{"compound": "SnZn2SiP4", "space_group": "I-4, tetragonal", "system": "temperature: 300, mass of: P, mass: 74.9", "method": "Boltzmann equation in r²SCAN+rVV10, with P's mass set to 74.9", "wave-like tunneling fraction of the lattice thermal conductivity at 300 K from the Boltzmann transport equation in r2SCAN with the mass of one element altered [%]": 0.40, "r2SCAN BTE 4ph share of heat-carrying phonon scattering at T = 300 K with mass substitution on one element [%]": 7.4, "mean free path Λ50 at which the normalized cumulative κ_lat reaches 0.5 (r²SCAN BTE, one element's mass modified, T = 300 K) [nm]": 230.3, "κL along a at 300 K (BTE, r2SCAN, one element's mass modified) [W m-1 K-1]": 21.17, "b-direction κph at 300 K from the Peierls–Boltzmann equation at the r²SCAN level, with one element assigned a different atomic mass [W m-1 K-1]": 21.17, "κL along c at 300 K (r2SCAN BTE, mass of one atomic species changed) [W m-1 K-1]": 20.20}
{"compound": "Y5Si2B8", "space_group": "P4/mbm, tetragonal", "method": "r²SCAN", "density [g/cm3]": 4.59, "energy above the convex hull of competing phases [meV/atom]": -16, "cohesive energy [eV/atom]": 6.04, "electronic density of states at the Fermi level N(EF) [per eV per atom]": 0.29}
{"compound": "AlBa3O4F", "space_group": "I4/mcm, tetragonal", "system": "(112) slab", "method": "r²SCAN", "ionization potential (IP) [eV]": 2.87}
{"compound": "Co2Fe9VSi4", "space_group": "Cmmm, orthorhombic", "method": "phonons alone in PBEsol, with the spins held in order, at 300 K", "electron-phonon resistivity ρe-ph at T = 300 K [μΩ cm]": 27.53, "phonon-limited electron mean free path at 300 K [nm]": 16.5}
{"compound": "Sn7Ti6O26", "space_group": "C2/c, monoclinic", "system": "gap: HSE06, wavelength: 589, thickness: 500", "method": "r²SCAN with independent particles and HSE06's gap", "variation of the optical absorption onset with polarisation [eV]": 0.10, "linear absorption coefficient at a wavelength of 589 nm [per μm]": 0.00, "theoretical maximum solar cell efficiency for a film 500 nm thick [%]": 0.0, "high-frequency dielectric constant ε∞ in the independent-particle approximation": 4.57, "V-number": 23.5}
{"compound": "NbZnLaCaN4", "space_group": "I-4, tetragonal", "method": "r²SCAN", "rigidity modulus [GPa]": 28, "elastic modulus (E) [GPa]": 76}
{"compound": "Sc2Ti2MoIn", "space_group": "P4/mmm", "system": "(001) surface", "method": "PBEsol", "surface energy per unit area [J/m²]": 1.36}
{"compound": "CsRb3Ir4Ta4O24", "space_group": "C2", "method": "r²SCAN", "ΔHf [eV/atom]": -1.91}